Simulation summary

amorphous In-Zn oxide (In:Zn = 1:2), In atom (neighbours O at 2.09, 2.09, 2.09, 2.16 and 2.29 Å; nearest metal In at 3.22 Å; 3.16 Å from the defect) at an O vacancy holding one H (charge 0; as H on metal; the missing O was bonded to 1 In and 2 Zn; nearest metals Zn at 1.8 Å, Zn at 2.0 Å, In at 2.1 Å, In at 3.2 Å and Zn at 3.3 Å) by DFT (r2SCAN) (remark: not checked against measurements; a learned potential made the glass; it may ionize in a larger cell; this method's Ga and In couplings were 30 to 70% too small in two measured radicals; the isotropic part lacks core polarization; this form is never the stable one in HSE06) → isotropic ¹¹⁵In hyperfine coupling 147 MHz, principal ¹¹⁵In hyperfine value (smallest in size) 144 MHz, principal ¹¹⁵In hyperfine value (middle in size) 144 MHz, principal ¹¹⁵In hyperfine value (largest in size) 153 MHz